Simulation summary

GGA-PBEsol run on MgB2GeO6 (R-3) finished: mean atomic volume = 9 A^3/atom
MACE-MPA-0 (machine-learned potential) run on Sn2Ge5Se7 (R-3m), +1.5% equibiaxial strain in (0001) finished: mean atomic volume = 24 A^3/atom
HSE06 run on elpasolite cesium sodium scandium chloride finished: mean atomic volume = 30 A^3/atom
N12 run on K2Cs4SbP (P-6m2) finished: mean atomic volume = 46 A^3/atom
GGA-PBEsol run on Ga4Sb4P5As3 (Pmm2) finished: mean atomic volume = 21 A^3/atom
GGA-PBEsol run on RhBaTeO6 (P312) finished: mean atomic volume = 15 A^3/atom
r²SCAN run on Ga2In2N3As (P3m1), under uniaxial strain of -0.8% in the [0001] direction finished: mean atomic volume = 16 A^3/atom
r2SCAN+D3(BJ) run on ZrSe5 (Cmcm) finished: mean atomic volume = 26 A^3/atom